We ran PET-OMat-S (machine-learned potential) on PtAuAs2 [P-3m1] (remark: without LO-TO splitting) and found that its ω_max(Γ) is 162 cm-1.
When C₄H₄TlI₃N₂ [P1̄] is calculated with r²SCAN+D3(BJ) (remark: doubtful), the electron effective mass m* is 1.94 m_e.
When C₆H₄BClF₃NO₂ [C2/c] is calculated with r²SCAN+D3(BJ)-ATM, the formation energy per atom is -0.84 eV/atom.
We ran r²SCAN+D3(BJ) on AuClS₂ [C222₁] (-1% strain applied along the [100] axis) and found that its threshold energy for strong absorption (10 per micrometer) is 1.502 eV, its optical reflectivity at a wavelength of 589 nm is 45.92 %, its real part of the complex refractive index at 589 nm is 3.567, its optical extinction coefficient at a wavelength of 589 nm is 2.351, its real part of the complex refractive index at 193 nm is 2.029 and its optical extinction coefficient at a wavelength of 193 nm is 1.224.
When Hg3Zn5S7Se [P3m1] is calculated with B1WC, the calculated bandgap is 1.32 eV.
We ran PBEsol on AlBPSb [I2₁2₁2₁] and found that its formation energy per atom is 0.05 eV/atom.
We ran r²SCAN+rVV10 on PdGeS2Se [C2/m] (-0.75% biaxial strain in the (010) plane) and found that its average volume per atom is 22.1 Å^3/atom.
We ran MS2 on AlLu₂O₆Y [R3̄] (at the lattice parameters of La₂YAlO₆) and found that its calculated minimum direct band gap is 3.860 eV.
We ran PBEsol on Hf₂O₇Ti₂ [C2/m] (remark: doubtful: it relaxed to a cell whose proportions differ from the given one's by over 8%) and found that its electronic density of states near the Fermi level (within about 0.4 eV) is 0.373 states/eV per atom, its spin polarization P close to the Fermi level is 70.29 % and its maximum site-projected spin moment is 0.806 Bohr magnetons.
We ran PBEsol on Hf5Ti3W6 [Pm] and found that its formation energy per atom is 0.10 eV/atom.
When AlGe₂Mo₂Ni₃W [Pm] is calculated with r2SCAN, the electronic density of states near the Fermi level (within about 0.2 eV) is 0.805 states/eV per atom.
We ran rev-vdW-DF2 on GeSi4C7 [Amm2] and found that its formation energy per atom is 0.97 eV/atom.
When CaNiF6 [R-3] is calculated with PBEsol+U, the average volume per atom is 12.1 Å^3/atom.
We ran LDA on C₈H₁₂S₄ [P1̄] (at 4.5 GPa) and found that its harmonic mean of the directional hole effective masses is 1.981 m_e.
We ran optB86b-vdW on NbW2Te6 [Cm] and found that its electronic density of states near the Fermi level (within about 0.2 eV) is 0.486 states/eV per atom.
We ran HSE06 on CrPTe₃ [C2/m] ((001)-plane biaxial strain: +2%) and found that its magnetic moment per atom is 0.56 μB/atom.